crystal  space group  case  method  remark  result
TiSi2O6  C2, no. 5  -  GLLB-SC  -  reciprocal of the direction-averaged inverse hole effective mass 3.798 m_e
Al3GaO6  R3, no. 146  +1.5% shear strain between [11-20] and [1-100]  PBEsol  doubtful  reciprocal of the direction-averaged inverse hole effective mass 1.676 m_e
CdPbSTe  R3m  -  SCAN  -  reciprocal of the direction-averaged inverse hole effective mass 0.441 m_e
CsGeI3  R3m  -0.5% biaxial strain in the (11-20) plane  optB86b-vdW  -  reciprocal of the direction-averaged inverse hole effective mass 0.145 m_e
Cd2Mg2S3Se  P3m1  -  PBEsol  -  reciprocal of the direction-averaged inverse hole effective mass 0.469 m_e
NiPt3Ti4Ge4  R3m, no. 160  +1.5% biaxial strain in the (0001) plane  r2SCAN  -  reciprocal of the direction-averaged inverse hole effective mass 0.661 m_e; energy relative to the unstrained structure 6.869 meV per atom; mean biaxial stress (tension positive) 4.431 GPa
magnesium orthogermanate (Mg2GeO4)  Fd-3m, no. 227  -  rev-vdW-DF2  -  reciprocal of the direction-averaged inverse hole effective mass 0.918 m_e
beta-GaInO3  -  +1.6% biaxial strain in the (001) plane, other dimensions held  PBEsol  doubtful  reciprocal of the direction-averaged inverse hole effective mass 3.617 m_e
Sn3S5Se  P3m1  -3% uniaxial strain along [0001]  PBE+D3(BJ)  doubtful  reciprocal of the direction-averaged inverse hole effective mass 1.227 m_e
Mg5S4Se  R3m, no. 160  -  PBEsol  -  reciprocal of the direction-averaged inverse hole effective mass 0.701 m_e
cubic BaSnO3  Pm-3m  -0.5% uniaxial strain along [001]  PBEsol  doubtful  reciprocal of the direction-averaged inverse hole effective mass 0.968 m_e
Sb2SeTe2  -  sheet, +2.25% biaxial strain in its plane  r2SCAN  -  reciprocal of the direction-averaged inverse hole effective mass 0.660 m_e
Na4SSe  P4/mmm, no. 123  -  PBEsol  doubtful  reciprocal of the direction-averaged inverse hole effective mass 0.825 m_e
Ti3SrBa2O9  Cmmm, no. 65  -2.25% uniaxial strain along [001], other dimensions held  PBE  doubtful  reciprocal of the direction-averaged inverse hole effective mass 1.189 m_e
Zr2LaKO6  I-42m, no. 121  -  PBEsol  -  reciprocal of the direction-averaged inverse hole effective mass 1.289 m_e
Cs2KInI6  Fm-3m  -1.2% biaxial strain in the (001) plane  PBEsol  doubtful  reciprocal of the direction-averaged inverse hole effective mass 1.050 m_e